First-principles data

Task: estimate the DFT-r2SCAN result for CaCo2Si2 in I4/mmm.
Answer: directionally averaged linear thermal expansion coefficient αL at 1000 K 11.3 ppm/°C and directionally averaged linear thermal expansion coefficient αL at 1300 K 11.4 ppm/°C

Q: What does DFT-r2SCAN give for stannite Cu2CdSnS4?
A: The directionally averaged linear thermal expansion coefficient αL at 100 K is 4.4 ppm/°C, the directionally averaged linear thermal expansion coefficient αL at 200 K is 8.3 ppm/°C, the directionally averaged linear thermal expansion coefficient αL at 300 K is 9.5 ppm/°C, the directionally averaged linear thermal expansion coefficient αL at 400 K is 10.0 ppm/°C, the directionally averaged linear thermal expansion coefficient αL at 500 K is 10.3 ppm/°C and the directionally averaged linear thermal expansion coefficient αL at 700 K is 10.5 ppm/°C.

Task: estimate the DFT-r2SCAN result for chalcopyrite ZnGeP2 in I-42d.
Answer: directionally averaged linear thermal expansion coefficient αL at 1000 K 7.5 ppm/°C and directionally averaged linear thermal expansion coefficient αL at 1300 K 7.6 ppm/°C

Task: estimate the r2SCAN+U result for Ca2Mn3O8 in C2/m.
Answer: directionally averaged linear thermal expansion coefficient αL at 100 K 1.7 ppm/°C, directionally averaged linear thermal expansion coefficient αL at 200 K 4.8 ppm/°C, directionally averaged linear thermal expansion coefficient αL at 300 K 6.6 ppm/°C, directionally averaged linear thermal expansion coefficient αL at 400 K 7.6 ppm/°C, directionally averaged linear thermal expansion coefficient αL at 500 K 8.1 ppm/°C and directionally averaged linear thermal expansion coefficient αL at 700 K 8.6 ppm/°C

Q: What does DFT-r2SCAN give for B2 MnNi?
A: The directionally averaged linear thermal expansion coefficient αL at 100 K is 5.0 ppm/°C, the directionally averaged linear thermal expansion coefficient αL at 200 K is 8.4 ppm/°C, the directionally averaged linear thermal expansion coefficient αL at 300 K is 9.3 ppm/°C, the directionally averaged linear thermal expansion coefficient αL at 400 K is 9.6 ppm/°C, the directionally averaged linear thermal expansion coefficient αL at 500 K is 9.7 ppm/°C and the directionally averaged linear thermal expansion coefficient αL at 700 K is 9.8 ppm/°C.

Task: estimate the DFT-r2SCAN result for Ag2MgSnS4 in I-4.
Answer: directionally averaged linear thermal expansion coefficient αL at 100 K 1.1 ppm/°C, directionally averaged linear thermal expansion coefficient αL at 200 K 4.6 ppm/°C, directionally averaged linear thermal expansion coefficient αL at 300 K 5.7 ppm/°C, directionally averaged linear thermal expansion coefficient αL at 400 K 6.2 ppm/°C, directionally averaged linear thermal expansion coefficient αL at 500 K 6.5 ppm/°C and directionally averaged linear thermal expansion coefficient αL at 700 K 6.7 ppm/°C

Q: What does DFT-r2SCAN give for YBO3 in Cmcm?
A: The directionally averaged linear thermal expansion coefficient αL at 1000 K is 8.9 ppm/°C and the directionally averaged linear thermal expansion coefficient αL at 1300 K is 9.0 ppm/°C.

Q: What does DFT-r2SCAN give for bixbyite In2O3?
A: The directionally averaged linear thermal expansion coefficient αL at 100 K is 2.1 ppm/°C, the directionally averaged linear thermal expansion coefficient αL at 200 K is 5.0 ppm/°C, the directionally averaged linear thermal expansion coefficient αL at 300 K is 6.6 ppm/°C, the directionally averaged linear thermal expansion coefficient αL at 400 K is 7.3 ppm/°C, the directionally averaged linear thermal expansion coefficient αL at 500 K is 7.7 ppm/°C and the directionally averaged linear thermal expansion coefficient αL at 700 K is 8.1 ppm/°C.
Measurements on In2O3 (Ia-3) find a linear thermal expansion coefficient of 7.2 10⁻⁶/K (300 to 1273 K).

Task: estimate the DFT-r2SCAN result for stannite Cu2HgGeS4.
Answer: directionally averaged linear thermal expansion coefficient αL at 1000 K 11.6 ppm/°C and directionally averaged linear thermal expansion coefficient αL at 1300 K 11.7 ppm/°C

Task: estimate the DFT-r2SCAN result for TiPtSi in Pnma.
Answer: directionally averaged linear thermal expansion coefficient αL at 100 K 4.7 ppm/°C, directionally averaged linear thermal expansion coefficient αL at 200 K 7.4 ppm/°C, directionally averaged linear thermal expansion coefficient αL at 300 K 8.3 ppm/°C, directionally averaged linear thermal expansion coefficient αL at 400 K 8.8 ppm/°C, directionally averaged linear thermal expansion coefficient αL at 500 K 9.0 ppm/°C and directionally averaged linear thermal expansion coefficient αL at 700 K 9.2 ppm/°C

Q: What does DFT-r2SCAN give for YPd2Si2 in I4/mmm?
A: The directionally averaged linear thermal expansion coefficient αL at 1000 K is 11.4 ppm/°C.

Q: What does DFT-r2SCAN give for Nb3Te in Pm-3n?
A: The directionally averaged linear thermal expansion coefficient αL at 100 K is 5.5 ppm/°C, the directionally averaged linear thermal expansion coefficient αL at 200 K is 7.8 ppm/°C, the directionally averaged linear thermal expansion coefficient αL at 300 K is 8.3 ppm/°C, the directionally averaged linear thermal expansion coefficient αL at 400 K is 8.6 ppm/°C, the directionally averaged linear thermal expansion coefficient αL at 500 K is 8.7 ppm/°C and the directionally averaged linear thermal expansion coefficient αL at 700 K is 8.8 ppm/°C.